Computed values

Compound, System, Theory, Remark, Quadrupole coupling C_Q of ⁶⁷Zn [MHz]
"amorphous mixed oxide of indium, gallium and zinc in the atomic proportions 1:2:1", "Zn atom (bonded to 4 O at 1.87 to 2.02 Å), quenched sample no. 8, free of defects", HSE06 on r2SCAN geometries, such values missed their lab check; a learned potential made the glass, -23.4